Simulation summary

According to SCAN, ordered RbI<sub>0.25</sub>Cl<sub>0.75</sub> (space group Pm-3m) (remark: doubtful: it includes the strain energy of another functional's geometry) has an energy of mixing from RbCl and RbI in the Fm-3m structure of 46.69 meV/atom.